Simulation summary

Formula  Space group  Theory  Mean distance from I to its 6 nearest neighbours [Å]  Mean distance from Cl to its 6 nearest neighbours [Å]
RbTlIn2I2Cl2  P2/m  DFT-PBEsol  3.370  3.369